{"formula": "Ti₂MoNi", "sg": "P4/mmm, tetragonal", "xc": "DFT (r2SCAN)", "interband ε2 averaged over 800–2500 nm": 49}
{"formula": "Ti₆NbRu₅", "sg": "Immm, orthorhombic", "xc": "DFT (r2SCAN)", "interband ε2 averaged over 800–2500 nm": 27}
{"formula": "Cr₂CoRu", "sg": "Pmmm, orthorhombic", "xc": "DFT (r2SCAN)", "interband ε2 averaged over 800–2500 nm": 36}
{"formula": "Ag₂Au", "sg": "I4/mmm, tetragonal", "xc": "DFT (r2SCAN)", "interband ε2 averaged over 800–2500 nm": 12}